r2SCAN+rVV10 run on B2 O9 S2 (C2), oxygen–sulfur anti-site defect pair, charge: 0 (remark: ends as another defect, in which an exchanged atom lies far from the site that it was given) finished: total energy change on exchanging the positions of two nearby atoms = 11.23 eV
r2SCAN+rVV10 run on As2 Hg1 K4 (R-3m), arsenic–mercury anti-site defect pair, charge: 0 finished: total energy change on exchanging the positions of two nearby atoms = 0.98 eV
DFT (r2SCAN) run on GaO (gallium(II) oxide) (P41212), gallium–oxygen anti-site defect pair, charge: 0 (remark: ends as another defect, in which an exchanged atom lies far from the site that it was given) finished: total energy change on exchanging the positions of two nearby atoms = 4.54 eV
DFT (r2SCAN) run on Sr2DyNbO6 (P21/c), Dy and Sr on each other's sites, charge: 0 finished: total energy change on exchanging the positions of two nearby atoms = 1.51 eV
DFT (r2SCAN) run on As1 Cd1 Ga1 S1 (R3m), cadmium–gallium anti-site defect pair, charge: 0 finished: total energy change on exchanging the positions of two nearby atoms = 0.76 eV
DFT (r2SCAN) run on low-temperature rhombohedral GaMo4S8, gallium–molybdenum anti-site defect pair, charge: 0 finished: total energy change on exchanging the positions of two nearby atoms = 3.19 eV
DFT (r2SCAN) run on Se1 Zr2 (Pnnm), selenium–zirconium anti-site defect pair, charge: 0 (remark: ends as another defect, in which an exchanged atom lies far from the site that it was given) finished: total energy change on exchanging the positions of two nearby atoms = 2.44 eV
r2SCAN+rVV10 run on monoclinic Cr3Te4, chromium–tellurium anti-site defect pair, charge: 0 (remark: ends as another defect, in which an exchanged atom lies far from the site that it was given) finished: total energy change on exchanging the positions of two nearby atoms = 5.10 eV
r2SCAN+rVV10 run on 3R-moly disulfide (R3m), molybdenum–sulfur anti-site defect pair, charge: 0 (remark: ends as another defect, in which an exchanged atom lies far from the site that it was given) finished: total energy change on exchanging the positions of two nearby atoms = 8.53 eV
DFT (r2SCAN) run on Bi1 O2 Tb2 (I4/mmm), bismuth–terbium anti-site defect pair, charge: 0 finished: total energy change on exchanging the positions of two nearby atoms = 7.96 eV
DFT (r2SCAN) run on Co2 Sc1 Zr6 (Immm), scandium–zirconium anti-site defect pair, charge: 0 finished: total energy change on exchanging the positions of two nearby atoms = -0.30 eV
DFT (r2SCAN) run on MgCN2 (magnesium carbodiimide) (R-3m), carbon–nitrogen anti-site defect pair, charge: 0 finished: total energy change on exchanging the positions of two nearby atoms = 3.10 eV
DFT (r2SCAN) run on Al1 Fe2 Mn1 (I4mm), iron–manganese anti-site defect pair, charge: 0 finished: total energy change on exchanging the positions of two nearby atoms = 0.11 eV
DFT (r2SCAN) run on Ba2LuTaO6 (barium lutetium tantalate) (Fm-3m), lutetium–tantalum anti-site defect pair, charge: 0 finished: total energy change on exchanging the positions of two nearby atoms = 1.61 eV
DFT (r2SCAN) run on ordered Ge0.5Si0.5O2 (P3121), germanium–silicon anti-site defect pair, charge: 0 finished: total energy change on exchanging the positions of two nearby atoms = -0.03 eV
DFT (r2SCAN) run on MAX-phase V2GeC, germanium–vanadium anti-site defect pair, charge: 0 finished: total energy change on exchanging the positions of two nearby atoms = 4.58 eV